Simulation summary

When an O atom (bonded to 1 Ga and 2 Zn; 2.72 Å from the defect) at interstitial H (charge +1; as a hydroxyl; nearest metals Zn at 2.5 Å, Ga at 2.5 Å, Ga at 2.5 Å, Ga at 2.6 Å and Zn at 2.8 Å) in amorphous ternary oxide containing gallium and zinc in a mole ratio of 1 to 1 is calculated with LAK on r²SCAN geometries (remark: such values missed their lab check; a learned potential made the glass; includes a lasting rearrangement of the glass), the oxygen-17 quadrupolar coupling C_Q is 3.51 MHz. When Ca and Si co-doped wurtzite GaN (8.33% and 8.33% of cation sites, respectively) (film orientation (0001), -2% biaxial strain, single quasi-random Ga40Ca4Si4N48 supercell, lowest unconstrained path located for switching 48 formula units) is calculated with r2SCAN (remark: not checked against measurements), the ferroelectric switching barrier is 100.2 meV per formula unit. When Pnma NiSi(010) ∥ TaN(0001) (WC-type, Ta-terminated) coincidence interface with C on an Si site (interfacial solute density of one atom per 1.42 nm², 5:19 surface cells in coincidence at 7.4°, TaN side strained by 3.5% and -3%) is calculated with PBEsol (remark: the same calculation in r2SCAN missed its lab check; an idealized interface, with no sites tried inside the TaN; the conductor would break within itself first), the effect of solute on work of separation, per solute atom, Rice-Wang (positive = cohesion-enhancing, negative = embrittling), TaN-side fracture surface carrying the solute is -0.39 eV. We ran optB86b-vdW on a bilayer of GaSe-type Ga2SSe (Se-Ga-Ga-S from the bottom) on GaS in AbbA BaaB stacking (registry given bottom first, anions in caps, strained to a shared lattice constant a) (remark: not checked against measurements) and found that its valence-band maximum (VBM) vs. vacuum above the slab is -6.178 eV and its CBM vs. vacuum (top surface) is -4.342 eV. When a surface Co atom (bonded to 9 Co, and to F of the adsorbate; 0.2 Å above the adsorbate-free surface's top heavy atom; one of 2 alike) beside intact adsorbed HfF4 on clean Co(0001) (θ = 1.19 nm⁻²) is calculated with RPBE ΔSCF on r²SCAN+rVV10 geometries (remark: its lab check passed, but had no case like this; its calibration, in a metal, may not carry over; about the mean of a spin-split line), the Co 2p3/2 binding energy (referenced to the Fermi level, calibrated to one measured line) is 778.16 eV. We ran RPBE ΔSCF on r²SCAN+rVV10 geometries on a surface Pd atom (bonded to 9 Pd, and to F of the adsorbate; level with the adsorbate-free surface's top heavy atom; one of 6 alike) beside reacted XeF2 (split into Xe (on Pd) and 2 × F (on Pd)) on bare Pd(111) (coverage 0.95 per nm²) (remark: its lab check passed, but had no case like this; other products may be lower) and found that its Pd 3d5/2 binding energy (referenced to the Fermi level, calibrated to one measured line) is 334.79 eV and its XPS chemical shift of Pd 3d5/2 from the substrate component is -0.29 eV. We ran HSE06 on Cu on Y's site in cubic Y2O3 (space group Ia-3) (charge +1, spin 1/2, on the Y site with 6 O at a mean 2.28 Å, about C1 symmetry, nucleus: Y with 6 O at 2.20 to 2.29 Å, 2.27 Å from the atom with the most spin) (remark: hardly checked against measurements for such a metal; the isotropic part lacks core polarization) and found that its isotropic HFCC of ⁸⁹Y is 8.13 MHz and its anisotropic ⁸⁹Y hyperfine parameter b (A∥ = a + 2b) is -0.17 MHz. We ran r2SCAN on intergranular magnesium diffusion along the Σ3(112)[1-10] symmetrical tilt boundary in fcc rhodium (remark: this method missed its lab check) and found that its energy of substitutional Mg relative to the lowest-energy Mg configuration there is 0.00 eV, its substitutional magnesium–rhodium vacancy pair energy relative to the most stable magnesium state there is 1.13 eV and its relative energy of the Mg interstitial or interstitialcy, referenced to the most stable Mg state there is 2.55 eV. We ran RPBE-D3(0) on r²SCAN+rVV10 geometries on O/1H-WSe2 (one O atom, pristine free-standing monolayer) (remark: barely checked against measurements; a lower site may be missing) and found that its adsorption energy at the most favorable site (isolated-atom reference, positive if exothermic) is 2.65 eV and its deepest-site energy with respect to half an O2 molecule is 0.24 eV. We ran RPBE//r²SCAN+rVV10 on the reaction Ga(CH3)2* + H* → GaCH3* + CH4(g) (elimination from an adsorbed fragment; the group's CH3 leaves with the other site's H, and its Ga atom bonds to that site) at the two atoms of one dimer (Si-Ga(CH3)2 and Si-H) on otherwise H-terminated Si(001)-(2×1) (2.36 nm² surface cell) (remark: not checked against measurements) and found that its barrier height ΔE‡ is 1.99 eV and its Ea,rev (from adsorbed products) is 1.35 eV. When HF/H3O⁺-mediated cleavage of the W–N bond in aqueous solution (oxidised tungsten nitride surface modelled as a WO2(OH)-NHWO2OH cluster) (1 M pre-complexed etchant, +3 explicit H2O, new metal-ligand bond forms first) is calculated with LC-ωPBE-D3(BJ)/SMD//B3LYP-D4 (remark: this method missed its lab check; the change with temperature is unreliable; the metal has fewer neighbors than in many solids, so may react far more easily than its film; the metal may hold too few waters; ωB97M-V's barriers on metals are below measured ones; forms with a further bridge, which can be much lower, were left out), the lg(k/s⁻¹) per bond from Eyring theory at 80 °C and c(preassociated etchant) = 1 mol/L is 7.7. We ran PBEsol on the band of the bend of OH bonded to two Al (the 2nd highest in wavenumber of 3 such; 2 modes per cell) at the reacting site before the step O-H* + Si(nPr)Cl3 → O-Si(nPr)Cl2* + HCl on hydroxylated (0001) surface of α-Al2O3 at a bridging OH coverage of 15.3 nm⁻² (1.4 nm² supercell) (remark: such values missed their lab check in r2SCAN+rVV10; less sure, as it couples to atoms that were held) and found that its mean harmonic wavenumber weighted by IR intensity is 778 cm^-1. When the sodium–vacancy complex (Na(Mg)–V(O)) in rock-salt magnesium oxide (charge 0, spin 1/2, about C4v symmetry, nucleus: O with 6 Mg at 2.09 to 2.14 Å, 3.67 Å from the atom with the most spin, mean of 4 alike) is calculated with PBEsol on HSE06 geometries (remark: the sign means little, as η is near 1), the ¹⁷O quadrupolar coupling constant CQ is -0.57 MHz. When N2H4 adsorbed on α-cristobalite SiO2(101) with 4.9 F per nm² (coverage 0.61 per nm², intact) is calculated with rev-vdW-DF2//r²SCAN+rVV10 (remark: not checked against measurements), the adsorption energy E_ads (negative = exothermic) is -0.49 eV. We ran PBEsol on HSE06 geometries on the fluorine–yttrium complex (F(O)–Y(Hf)) in hafnium silicate (space group I4_1/amd) (charge +1, spin 1/2, about Cs symmetry, nucleus: Hf with 8 O at 2.04 to 2.27 Å, 2.27 Å from the atom with the most spin) and found that its spin-up minus spin-down electron count in the atom's Voronoi cell is -0.005 electrons. When a Ga atom (bonded to 5 O; 3.83 Å from the defect) at an O vacancy holding two H (charge 0; as two H on metals; the missing O was bonded to 3 Ga; nearest metals Ga at 1.8 Å, Ga at 2.1 Å, Ga at 2.2 Å, Ga at 3.1 Å and Zn at 3.4 Å) in amorphous ternary oxide containing gallium and zinc in a mole ratio of 5 to 1 is calculated with r2SCAN (remark: not checked against measurements; a learned potential made the glass; with the core hole its sign may differ), the Ga 1s binding energy shift in the initial-state approximation, relative to the Ga mean in the pristine film is -0.11 eV and the initial-state Ga 1s core-level binding energy shift relative to the same atom in the defect-free structure is 0.02 eV.